Computed values

Task: estimate the r2SCAN+rVV10 result for CuS(0001) covered by AlB2-type YSi2(11-20).
Answer: separation work 1.29 J/m², minimum distance across the interface d_min 2.33 angstrom and Φ(YSi2) − Φ(CuS) -1.85 eV

Q: What does r2SCAN+rVV10 with HSE06 band edges give for the BaNbO3(110)/AlInN2(100) [wurtzite (11-20)] contact (remark: this method failed a lab check: a barrier's change between two metals on one substrate)?
A: The electron barrier height is 0.13 eV and the hole barrier height is 2.39 eV.